First-principles data

compound & space group & case & method & remark & result \\
\hline
wolfram & Pm-3n & Si$_{i}$ migration & PBEsol on r2SCAN geometries & the same calculation in r2SCAN missed its lab check & height of the highest saddle point above the substitutional configuration of the diffusing atom 5.32 eV \\
Al$_{3}$As$_{4}$In & P-43m & gold-for-aluminum substitution, alloy with ordered site occupancies & r2SCAN with HSE06 band edges & a further charge may be stable & lowest stable charge state q -2 e \\
gallium(III) antimonide & - & zinc interstitial defect, 1 × 10²⁰ neutral defects per cubic centimeter & r2SCAN + T-matrix and Boltzmann transport & this method missed its lab check & average rate of phonon scattering by defects at 0.5 THz 0.15 ns⁻¹; average rate of phonon scattering by defects at 1 THz 8.9 ns⁻¹; average rate of phonon scattering by defects at 1.5 THz 74 ns⁻¹; average rate of phonon scattering by defects at 2 THz 53 ns⁻¹; average rate of phonon scattering by defects at 3 THz 77 ns⁻¹ \\
molybdenum & Im-3m & Cl-F complex (substitutional Cl and off-center substitutional F on two Mo sites), 2.41 Å pair in a 108-site cell, parent sites 2.73 Å apart, no host atom common to both first shells, F–Mo coordination number 4 & r²SCAN & - & V$_{rel}$(pair) − ΣV_rel(isolated defects) 2.3 Å3; largest displacement among the host lattice atoms 0.13 angstrom; net Bader charge of chlorine -0.72 e; minimum Cl-Mo distance 2.38 angstrom; off-centre shift of chlorine relative to its lattice site 0.80 angstrom; net Bader charge of fluorine -0.78 e \\
Si(100)-(2×1), with one NH2 and one H on each dimer, and every NH2 on the same side of the row & - & band of the symmetric C-H stretch of CH3 bonded to C (3 modes per cell) at the reacting site after the step N-H* + Hf(NEtMe)4 → N-Hf(NEtMe)3* + HNEtMe, 1.2 nm² cell & r2SCAN+rVV10 & not checked against measurements; the product may have lower forms & infrared band strength per cell for out-of-plane polarisation 20 km/mol \\
pristine (010) facet of β-phase Ga$_{2}$O$_{3}$ & - & F atom (bonded to 2 Ga of the surface) of reacted MoF6 (split into F4Mo (on Ga and O) and 2 × F (on Ga)), coverage = 0.73/nm2 & PBEsol ΔSCF on r2SCAN+rVV10 geometries & its lab check passed, but had no case like this; the surface is metastable, as it has a lower form; other products may be lower & binding energy E$_{b}$ of the fluorine 1s level with respect to the vacuum level of the surface without adsorbates (calibrated to one measured line) 691.20 eV \\
attack of two HF on the Si–O bond of Si(NH$_{2}$)(OH)$_{2}$–OSiH$_{3}$ (SiON cluster model) in water & - & 3 extra explicit H2O, [preassociated etchant] = 1 M, associative mechanism & ωB97M-V/C-PCM//B3LYP-D4 & this method missed its lab check & ΔG(INT3, adduct) vs. separated reactants at 25 °C -25.1 kJ mol⁻¹; ΔG‡ of TS4 (Si–O bond scission) measured from the separated reactants at 25 °C -18.5 kJ mol⁻¹; ΔG(separated reactants → product complex) at 25 °C -51.9 kJ mol⁻¹ \\
C on Ga's site with added H near the interface of Si3N4 on the polar faces of GaN & - & Si$_{3}$N$_{4}$/GaN interface 1, gallium-polar (0001) orientation of the GaN, 5.7 Å into the GaN & HSE & one site in one model; shallow levels aren't counted; the passivant doesn't stay bonded at the defect & stable charge state at the VBM of GaN 2 e; q (E$_{F}$ at GaN CBM) 0.00 e \\
SiO$_{2}$ on Si$_{0.75}$Ge$_{0.25}$(001) strained to the silicon lattice & - & Si dangling bond (backed by two Si and one Ge, a centre of the Pb family) near the interface, 0.9 Å into the Si0.75Ge0.25 from interface 1, total charge 0, reaction: Si-H + H2S → Si-SH + H2 & HISS & one path at one site in one model; the reactants have a lower arrangement; not checked against measurements & reactant-state energy measured from the neutral passivated site and a gas-phase H$_{2}$S molecule at infinite separation 0.95 eV \\
clean CoO(100) slab & - & reaction Co(CH3COO)2* + 2 H* (on O) → Co vacancy holding 2 H + Co(CH3COO)2(g) at a top Co atom (originally bonded to 5 O), 1.42 nm² surface cell & r2SCAN+rVV10 & not checked against measurements; a structure isn't fully relaxed; another spin state is close in energy & energy change on desorption of the etch product 3.41 eV \\
Al(acac)(CH$_{3}$)$_{2}$ → Al(CH$_{3}$)$_{2}$ + acac, all adsorbed on Pt(111) & - & acac: acetylacetonate & harmonic transition-state theory on optB88-vdW//rev-vdW-DF2 & the same calculation in rev-vdW-DF2 missed its lab check on barriers; a bond is so stretched that an adsorbate may be little more than its pieces; a reactant or product has no intact minimum; further bonds break past the saddle & 200 °C forward rate constant, log10(k/s⁻¹) 7.1; 300 °C forward rate constant, log10(k/s⁻¹) 8.4; 400 °C forward rate constant, log10(k/s⁻¹) 9.3 \\
Al–N bond cleavage in AlCl₂(H₂O)-NHAl(OH)₂(H₂O) (a cluster model of AlN) by OH⁻ in aqueous solution & - & 1 M etchant, +3 explicit H2O, hydrolytic cleavage & ωB97M-V/SMD//B3LYP-D4 & this method missed its lab check; the metal has fewer neighbors than in many solids, so may react far more easily than its film; the metal may hold too few waters; ωB97M-V's barriers on metals are below measured ones; forms with a further bridge, which can be much lower, were left out & ΔG‡ component at 25 °C from the electronic energy in vacuum 25.2 kJ mol⁻¹; contribution of implicit solvation to the free energy of activation at 25 °C 31.2 kJ mol⁻¹; ΔZPVE term in ΔG‡ (25 °C) -14.4 kJ mol⁻¹; thermal enthalpy contribution to ΔG‡ at 25 °C 2.1 kJ mol⁻¹; -TΔS term in the Gibbs free energy barrier at 25 °C -5.3 kJ mol⁻¹ \\
adsorbate-free TiN(100) & - & ordered monolayer of the carboxylic acid C8H8O2 (R-COOH → RCOO* + ½ H2, R = benzyl) & rev-vdW-DF2 & this kind of calculation missed its lab check & surface coverage that minimizes the energy per molecule (out of 3.2, 3.74 and 4.48) 3.20 molecules/nm² \\
h-BN & P63/mmc & Mg on B's site, at the measured lattice, charge 0, spin 1/2, about C1 symmetry, nucleus: N with 3 B at 1.44 to 1.45 Å, 2.4 Å from the atom with the most spin, mean of 2 alike & r2SCAN on HSE06 geometries & - & spin density integrated over the atom's Voronoi cell 0.041 electrons \\
Ir(111), with a quarter layer of O in fcc hollows (2×2) & - & Ta atom (bonded to 5 F, and to O of the surface) of intact adsorbed TaF5, coverage 0.98 per nm² & r2SCAN on r2SCAN+rVV10 geometries & a bond of the surface opens & ground-state partial charge on Ta from Bader analysis 3.06 e; Ta Bader charge (core-hole state, incl. hole charge) 2.89 e; Bader electron gain ΔN of the adsorbate in response to core ionization (overestimates the transferred charge) 0.86 \\
bare Co(0001) & - & surface Co atom (bonded to 9 Co, and to F of the adsorbate; level with the adsorbate-free surface's top heavy atom; one of 6 alike) beside reacted SF4 (split into F2S (on Co) and 2 × F (on Co)), coverage 1.19 per nm² & PBEsol ΔSCF on r2SCAN+rVV10 geometries & its lab check passed, but had no case like this; its calibration, in a metal, may not carry over; other products may be lower; about the mean of a spin-split line & Co 2p3/2 core-level binding energy relative to E$_{F}$ (calibrated against one experimental peak) 778.19 eV \\
H-covered Ge(001)-2×1 & - & reaction Si2H6(g) + H* → SiH3* + SiH4(g) (exchange with a surface group; the molecule's Si atom gives one of its own H atoms to the leaving group, and takes the surface's) at a surface Sn atom next to Ge, 2.56 nm² surface cell & r2SCAN+rVV10 & - & d(Si–Sn) at the TS (bond formed) 3.35 angstrom; TS bond distance Si-H, shorter of the two bonds formed in the reaction 1.60 angstrom; TS bond distance Si-H, longer of the two bonds formed in the reaction 2.46 angstrom; TS bond length of the Si–Si bond that is cleaved 2.53 angstrom; transition-state interatomic distance of the Si–H bond broken in the reaction 1.75 angstrom; transition-state interatomic distance of the Sn–H bond broken in the reaction 1.74 angstrom \\
extra H atom at an interstitial site near the amorphous La$_{2}$O$_{3}$/amorphous SiO$_{2}$ interface & - & inside the amorphous La$_{2}$O$_{3}$ film, 3.0 Å off interface 2, +1 state bonded to 1 lanthanum and 1 oxygen, -1 state bonded to 3 lanthanum & TASK & one site in one model; a metastable level in HSE06; the H stays a proton, with its electrons on the stack's own atoms; not converged with the cell's size; its depth differs with its charge; the same calculation in HSE06 missed its lab check & (0/-1) charge transition level above the VBM of amorphous La$_{2}$O$_{3}$ 0.26 eV \\
cuprite (red copper oxide) & - & zinc-for-copper substitution, total magnetization (μB): 0 for q = +1, 1 for q = 0 & HISS & such barriers missed their lab check, and real ones can be far lower & Marcus barrier for hole capture in charge state 0 1.22 eV \\
HfF$_{4}$(100) & - & ligand transfer F* + Ti(NMe2)4 → NMe2* + TiF(NMe2)3, which hands NMe2 to a top Hf atom (originally bonded to 6 F), 1.52 nm² surface cell & ωB97M-V//r2SCAN+rVV10 & not checked against measurements & lowest bound-state energy found, referenced to the separated reactants -2.61 eV; energy of the separated products relative to the most strongly bound state found 2.05 eV \\
hydroxyl-covered wurtzite-type ZnO(0001) bearing 5.6 bridge-bonded OH groups per square nanometer & - & surface Zn atom (bonded to 3 O, and to O of the adsorbate; 1.2 Å below the adsorbate-free surface's top heavy atom) beside reacted iPrOH (split into C3H7O (on Zn) and H (on O)), coverage = 0.92/nm2 & r2SCAN ΔSCF on r2SCAN+rVV10 geometries & the slab has an unscreened polarization field; other products may be lower & Zn 2p3/2 core-level shift from the substrate line (final-state part only) 0.18 eV \\
YAG (yttrium aluminium garnet) & Ia-3d & arsenic-for-yttrium substitution & HSE & a further charge may be stable & lowest stable charge state q -2 e \\
NbB2 & P6/mmm & Ag migration by the interstitial mechanism & PBEsol on r2SCAN geometries & not checked against measurements & barrier to migration parallel to the (001) plane 3.87 eV; upper bound on the 3D migration barrier 3.89 eV; solution energy at the highest saddle point, relative to bulk Ag 13.30 eV; relative energy of the true interstitial configuration, referenced to the most stable configuration with the atom on a host site 3.78 eV; interstitial migration energy E$_{m}$ along a path that never takes a substitutional site 0.11 eV \\
transition state for diffusion of O into the stepped Rh(211) surface & - & O overlayer of 9.9 nm⁻² (7/cell), least-bound adatom between its lowest-energy sites at depth ≤ 2.15 Å and at 2.15–4.3 Å, the rest remaining on the surface & rev-vdW-DF2 & a whole plane shifted sideways, so it may depend on the slab's size & ν$_{⊥}$(O) (lower of two modes perpendicular to the path, fixed host) 606 cm⁻¹; O vib. freq. (fixed host, higher of 2 modes ⊥ to path) 635 cm⁻¹ \\